Calculated properties

According to PBEsol at r²SCAN's lattice, Be on In's site next to O on P's site in zinc-blende InP (F-43m) (charge +2, Cs symmetry) has a Be–O bond length at the defect (64-site supercell, single k-point) of 1.491 Å.